Simulation summary

Formula, Symmetry, System, Functional, Remark, Result, measured
C4 Ge2 Si3 Sn3, "Cm, no. 8", "(001)-plane biaxial strain: +1.6%, cell clamped out of plane", LAK, -, electronic DOS in a window of about ±0.4 eV centered on the Fermi energy 0.090 states/eV per atom, -
β-molybdenum monoboride, -, "biaxial ε∥ = +1%, (100) plane", HSE06, -, electronic DOS in a window of about ±0.2 eV centered on the Fermi energy 0.347 states/eV per atom; average Fermi velocity 7.258 10⁵ m/s; strain energy per atom 4.228 meV/atom; mean biaxial stress (tension positive) 6.652 GPa, -
zinc gadolinium oxide ZnGd3O, "R-3m, no. 166", -, r²SCAN, -, net spin moment 0.00 μB per atom, -
mercury nitride HgN6, "P21/c, no. 14", -, rev-vdW-DF2, -, hole conductivity effective mass (directional harmonic mean) 2.447 m_e, -
Cu2 Hg1 S2 Te2 Zr1, "C2, no. 5", -, PET-OMat-S (machine-learned potential), -, E_f -0.45 eV per atom, -
Ti3Fe4In intermetallic, "P4/mmm, no. 123", -, SevenNet-l3i5 (machine-learned potential), -, V/N 13.5 Å³ per atom, -
tantalum iron boride TaFe2B4, "Immm, no. 71", -, PBEsol+DMFT, -, computed electronic band gap 0.00 eV, -
hafnium nickel silicide HfNiSi2, "Cmcm, no. 63", -, optB86b-vdW, -, electronic DOS in a window of about ±0.2 eV centered on the Fermi energy 0.191 states/eV per atom, -
Heusler Co2MnGa, Fm-3m, +3.6% biaxial strain in the (001) plane, PET-OMat-S (machine-learned potential), -, strain energy per atom 21.89 meV/atom; mean biaxial stress (tension positive) 8.078 GPa, -
WMoCo6, P-6m2, -, PBEsol, -, electronic DOS in a window of about ±0.2 eV centered on the Fermi energy 0.791 states/eV per atom; spin polarization ratio near the Fermi energy -0.20 %; maximum local spin moment 0.323 μB, -
Ba4 Bi4 Ge1 Sn1, "Cm, no. 8", "biaxial ε∥ = -1.2%, (010) plane", r²SCAN, -, V/N 38.2 Å³ per atom, -
K2NiF4-type Ba2ZrO4, -, -, vdW-DF, -, E_f -3.53 eV per atom, -
Mo2WPt6Cu3, Cmmm, "+2% biaxial strain in the (001) plane, other dimensions held", PET-OMat-S (machine-learned potential), -, strain energy per atom 16.15 meV/atom; mean biaxial stress (tension positive) 8.339 GPa, -
Hg1 Li2 S1 Se3 Si1, "Cm, no. 8", -, MACE-MPA-0 (machine-learned potential), -, E_f -0.75 eV per atom, -
magnesium iridium oxide Mg3IrO6, "R-3, no. 148", "biaxial ε∥ = -2%, (0001) plane", r²SCAN, -, electronic DOS in a window of about ±0.4 eV centered on the Fermi energy 0.619 states/eV per atom; strain energy per atom 6.996 meV/atom; mean biaxial stress (tension positive) -5.072 GPa, -
indium selenide In3Se4, "R-3m, no. 166", at 3 GPa, r2SCAN+D3(BJ), -, lattice parameter a 3.945 Å; unit-cell edge length c 36.90 Å; density 6.615 g/cm3; mean NN distance 2.698 Å; minimum first-shell distance around In 2.625 Å; d_max from In to its first coordination shell 2.795 Å, "In3Se4 (layered rhombohedral, R-3m) at ambient pressure: a = 3.964, c = 39.59 Å"
MgPb2 intermetallic, "Pnma, no. 62", -, PBEsol, -, V/N 27.2 Å³ per atom, -
Nb3Ni2 intermetallic, "P63/mmc, no. 194", -, HSEsol, -, computed electronic band gap 0.00 eV, -
GeS2 (germanium disulphide), "P42/nmc, no. 137", at 1 GPa, rVV10, -, computed electronic band gap 0.79 eV, "GeS2 (amorphous, glass) at ambient pressure: optical gap 3.2 eV (approximate)"
hafnium titanium nickel silicide HfTiNi2Si2, "Amm2, no. 38", -, r²SCAN, -, computed electronic band gap 0.00 eV, -
Bi2 Ge1 La1, "P4/mmm, no. 123", -, PBEsol, -, C44 34.71 GPa; Poisson's ratio (Voigt–Reuss–Hill average) 0.310; longitudinal wave speed cL in a polycrystal 3.207 km/s; transverse sound velocity vt of the polycrystalline aggregate 1.683 km/s; ΘD (elastic) 186.4 K, -
RbCrSe2O8, P-3, spins parallel, r²SCAN, -, maximum local spin moment 2.832 μB, -
In3GaBSb5, R3m, -2% uniaxial strain along [0001], PBEsol, -, electronic DOS in a window of about ±0.2 eV centered on the Fermi energy 0.096 states/eV per atom; strain energy per atom 3.413 meV/atom; tension-positive uniaxial stress -1.761 GPa, -
AuGaS2, I-42d, -, PBEsol, doubtful, computed electronic band gap 0.00 eV, -
Mn3CoNi4 intermetallic, "P4/mmm, no. 123", "biaxial ε∥ = +1.5%, (001) plane", PBEsol, -, electronic DOS in a window of about ±0.2 eV centered on the Fermi energy 1.359 states/eV per atom; spin polarization ratio near the Fermi energy 12.60 %; maximum local spin moment 1.865 μB; mean biaxial stress (tension positive) 3.592 GPa, -
TiIrCoCu intermetallic, "F-43m, no. 216", -, PBEsol, -, incompressibility 223 GPa, -
Si2GeC3, Cm, Cm order with 50% unlike pairs, PET-OMat-S (machine-learned potential), -, V/N 11.0 Å³ per atom, -
Cr3Co7 intermetallic, "C2/m, no. 12", -, PBEsol, -, electronic DOS in a window of about ±0.2 eV centered on the Fermi energy 1.319 states/eV per atom, -
Al4 Ga2 In1 N10 Sc3, "C2, no. 5", -, PBEsol, -, V/N 12.2 Å³ per atom, -
Ti3TaC2N2, R-3m, +2.25% biaxial strain in the (10-10) plane, GFN1-xTB (tight binding), -, V/N 9.4 Å³ per atom, -
barium titanium phosphide BaTiP2, "R-3m, no. 166", -, r2SCAN+SOC, -, V/N 22.8 Å³ per atom, -
rubidium silver fluoride RbAgF6, "R-3m, no. 166", -, PBEsol, -, E_f -1.38 eV per atom, -